Formula; Symmetry; Functional; Volume [Å³/atom]
Tl2CuHgI6; C2/m, #12; r2SCAN+rVV10; 37.7
Pu2Rh3As; R-3m; r2SCAN meta-GGA; 17.6
Ti6FeAl2; P-62m, #189; r2SCAN meta-GGA; 16.1
SrEuTl2; P4/mmm, #123; r2SCAN meta-GGA; 32.3